1. Ag at the (21-31) twin boundary in hcp Ru, substituting for Ru, 1.07 solute atoms per nm²: r2SCAN shortest silver-ruthenium distance 2.66 Å, Bader charge of the Ag solute -0.12 e, extra boundary-normal displacement of the grains compared with the clean boundary (positive = expansion) 0.05 Å
2. a-InGaZnO (In:Ga:Zn = 3:2:1), O atom (bonded to 2 In and 2 Ga; 2.51 Å from the defect) at an O vacancy holding one H (charge -1; as H on metal; the missing O was bonded to 2 In and 1 Ga; nearest metals Ga at 1.9 Å, In at 2.3 Å, In at 2.3 Å, In at 3.3 Å and In at 3.5 Å): LAK on r²SCAN geometries (remark: such values missed their lab check; a learned potential made the glass; it may ionize in a larger cell; metals trap two of the electrons, and in HSE06 such forms are almost never as stable as charge +1) oxygen-17 quadrupolar coupling C_Q -1.65 MHz
3. polar orthorhombic Hf₀.₅Zr₀.₅O₂ (space group Pca2_1) with 6.25% of the cations replaced by Sr and 6.25% by W, stress-free, one Hf₁₄Zr₁₄Sr₂W₂O₆₄ SQS, homogeneous ferroelectric reversal, oxygen shifting across the cation planes via the Pbcm phase: HSE06 on r²SCAN+rVV10 geometries calculated electronic band gap (at the transition state) 3.84 eV
4. gas-phase ion-pair formation e⁻ + ZrF4(NCMe) → ZrF4⁻ + MeCN⁺ + e⁻, NCMe: acetonitrile: CCSD(T)//ωB97X-D3(BJ) (remark: not checked against measurements) 0 K thermochemical threshold energy 12.36 eV
5. bilayer of SnSSe (Se-Sn-S from the bottom) on GaSe midway between AbbA BaC and AbbA CbA stacking, site order bottom to top, uppercase = anion, coherently strained layers: HSE06-D3(BJ) on r²SCAN+rVV10 geometries (remark: not checked against measurements) Δφ (electrostatic potential in vacuum, above minus below) -344.3 mV
6. MoN (Pnma, no. 62), osmium diffusion by exchange with a vacancy, replacing molybdenum, paired with a molybdenum vacancy, axes b < c < a, rich limits from the pure elements or spontaneous vacancy formation, competing compounds not considered: optB86b-vdW on r²SCAN geometries (remark: the same calculation in r2SCAN missed its lab check; the perfect host can distort, which makes this less sure; diffusion in real samples may be far faster) activation energy of diffusion with equilibrium vacancies, Mo-rich 3.86 eV, activation energy of diffusion with equilibrium vacancies, N-rich 2.78 eV
7. alpha-quartz GeO₂ (P3₁21, no. 152), N_O–N_O complex, charge +1, spin 1/2, about C1 symmetry, nucleus: Ge with 3 O at 1.72 to 1.75 Å and 1 N at 1.96 Å, 3.04 Å from the atom with the most spin: PBEsol on HSE06 geometries ⁷³Ge quadrupolar coupling constant -29.5 MHz, N↑ − N↓ in the atom's Voronoi cell 0.013 electrons
8. otherwise clean InAs(110) surface, reaction H* → H(g) (desorption of a radical) at a surface In atom, one As neighbor left uncapped, A_cell = 1.57 nm²: rev-vdW-DF2//r²SCAN+rVV10 (remark: not checked against measurements) energy change on desorption 1.44 eV
9. amorphous SiO₂ slab bearing 4.1 OH per square nanometer of surface, band of the bend of OH bonded to Hf and Si (the lower in wavenumber of 2 such; one mode per cell) at the reacting site after the step (O)2HfCl2* + H2O → (O)2HfCl(OH)* + HCl (earlier: HfCl4 binds at O-H and loses Cl as HCl, then the grafted group loses Cl as HCl to another O-H), 1.5 nm² supercell: PBEsol (remark: such values missed their lab check in r2SCAN+rVV10; one small patch, and a learned potential made the glass; the product may have lower forms; less sure, as it couples to atoms that were held) wave number (harmonic) 524 cm⁻¹
10. wurtzite GaN (P6₃mc, no. 186), Cd_Ga–Sc_Ga complex, q = 0, S = 1/2, approximate Cs symmetry: HSE06 N↑ − N↓ summed over all Cd atoms 0.04 electrons, N↑ − N↓ summed over all Ga atoms -0.03 electrons, N↑ − N↓ summed over all N atoms 0.98 electrons, N↑ − N↓ summed over all Sc atoms 0.01 electrons
11. gaseous In(OH)(Me-amd)2, name: bis(N,N'-dimethylacetamidinato)(hydroxo)indium: ωB97X-D3(BJ) net atomic charge of indium in the Hirshfeld scheme 0.66 e, q_Hirshfeld(OH) -0.34 e, least positive Hirshfeld charge on one N,N'-dimethylacetamidinato ligand -0.17 e, most positive Hirshfeld charge on one N,N'-dimethylacetamidinato ligand -0.15 e
12. the gas-phase dissociation SiCl3(NiPr2)⁺ → SiCl3 + NiPr2⁺ (rearranged): ωB97M-V//ωB97X-D3(BJ) (remark: not checked against measurements) dissociation energy D_0 0.55 eV
13. beta-Si₃N₄ (P6₃/m, no. 176), O_N–Oᵢ complex, N site surrounded by 3 Si atoms averaging 1.74 Å away, m_tot(q = -2) = 1 μB, m_tot(q = -3) = 0 μB: DD-r²SCAN + one-dimensional multiphonon theory with HSE06 coupling (remark: one charge is never the lowest (negative U); one vibration describes it poorly; the repulsion is overstated; depends on where the coupling is taken; such values missed their lab check badly, and real capture can be far faster) direct nonradiative multiphonon electron capture cross section at T = 300 K, initial charge state -2 1.4e-19 cm²
14. Si dangling bond (backed by three O) with added SH near the interface of SiO2 on Si0.5Ge0.5(001) strained to Si, 3.2 Å deep in a-SiO₂, measured from interface 2: r2SCAN (remark: one site in one model; its depth differs with its charge; this method missed its lab check) sulfur-hydrogen bond length, charge state 0 1.346 Å, harmonic S-H stretching-mode wavenumber (q = 0) 2663 cm⁻¹, anharmonically corrected S-H stretching frequency, q = 0 2572 cm⁻¹, harmonic S–D stretching frequency, charge state 0 1912 cm⁻¹, anharmonic S-D stretching frequency, charge state 0 1865 cm⁻¹
15. reaction NH* + O* → OH* + N* on Al/Cu-terminated θ-CuAl2(101): optB88-vdW//rev-vdW-DF2 (remark: the same calculation in rev-vdW-DF2 missed its lab check) energy barrier measured from the isolated adsorbed reactants 1.47 eV
16. ferroelectric orthorhombic HfO₂, N_O–Hᵢ complex, charge +1, spin 1/2, on the O site with 3 Hf at a mean 2.10 Å, about C1 symmetry, nucleus: Hf with 6 O at 2.05 to 2.20 Å, 1 N at 2.13 Å and 1 H at 2.56 Å, 2.13 Å from the atom with the most spin: PBEsol on HSE06 geometries (remark: this charge is never the stable one; the electron may be partly the host's own) N↑ − N↓ in the atom's Voronoi cell -0.002 electrons
17. the reaction SiHOC(CH3)(CHC(CH3)(O))* → acac* + SiH* on Rh(100), acac: acetylacetonate: r²SCAN+rVV10//rev-vdW-DF2 (remark: not checked against measurements) ΔrE for separately adsorbed species -0.37 eV
18. Ir(111)-(2×2) with 0.25 ML of O in fcc sites, Cl atom (bonded to Si, and to Ir of the surface) of intact adsorbed SiMe2Cl2, surface coverage 0.98 nm⁻²: r²SCAN on r²SCAN+rVV10 geometries (remark: at best metastable, as a reacted form is lower) ground-state partial charge on Cl from Bader analysis -0.66 e, final-state partial charge on Cl from Bader analysis, including the charge of the core hole -0.07 e, Bader electrons gained by the adsorbate upon core-hole creation (overestimates the charge transfer) 0.35
19. the reaction Si3H8* → SiH3SiH2SiH2* + H* on Si-terminated Mo3Si(110) precovered with 14.8 F per nm², 1.35 nm² cell: harmonic transition-state theory on r²SCAN+rVV10//rev-vdW-DF2 (remark: the same calculation in rev-vdW-DF2 missed its lab check on clean surfaces' barriers; the surface itself rearranges; the layer rearranges into a lower form than its reference; it may split as it lands; the layer has a lower arrangement that the search missed; counts from the reactant's rearranged layer; the top may be too high, as its layer is in a higher form than the reactant's; may include a further rebuilding of the surface) log10 kf(200 °C) in s⁻¹ 7.1, log10 kf(300 °C) in s⁻¹ 7.7, log10 kf(400 °C) in s⁻¹ 8.2
20. OH/H-terminated Si(100)-(2×1) (one of each per dimer, all OH on the same side of the dimer row), O atom (in a molecule with no bond to the surface; bonded to H and C; donating an H bond to O) of intact adsorbed EtCOOH, surface coverage 0.85 nm⁻²: PBEsol ΔSCF on r²SCAN+rVV10 geometries (remark: the surface is metastable, as it has a lower form; at best metastable, as a reacted form is lower) O 1s core ionization energy (relative to the vacuum level of the surface with no adsorbate, calibrated using one experimental peak) 538.02 eV
21. amorphous In-Zn-O with In:Zn = 1:5, Zn atom (bonded to 4 O at 1.90 to 2.07 Å), sample 5, generated by quenching, no defect introduced: r²SCAN with semicore states (remark: such values missed their lab check; a learned potential made the glass) ⁶⁷Zn quadrupolar coupling constant C_Q 25.0 MHz
22. gas-phase dissociative ionization e⁻ + InCpCl2 → InCl2⁺ + Cp + 2 e⁻: CCSD(T)//ωB97X-D3(BJ) (remark: not checked against measurements) 0 K thermochemical threshold energy 10.40 eV
23. H-covered Ge(110) surface, apart from the reacting sites, reaction SiH2CH3* + H* → SiH2* + CH4(g) (elimination from an adsorbed fragment; the group's CH3 leaves with the other site's H) at two bonded surface atoms (Ge-SiH2CH3 and Ge-H), surface cell area 1.36 nm²: HSE06-D3(BJ)//r²SCAN+rVV10 (remark: not checked against measurements; other bonds change too) E_rxn to fully separated products 1.46 eV, reaction energy with products still adsorbed 1.32 eV, product desorption energy 0.14 eV
24. amorphous Ga-Zn-O with Ga:Zn = 5:1, Ga atom (bonded to 5 O; 3.15 Å from the defect) at interstitial H (charge +1; as a hydroxyl; nearest metals Ga at 2.3 Å, Ga at 2.4 Å, Ga at 2.6 Å, Zn at 2.6 Å and Ga at 3.1 Å): HSE06 on r²SCAN geometries (remark: such values missed their lab check; a learned potential made the glass) ⁷¹Ga quadrupolar coupling constant C_Q -12.1 MHz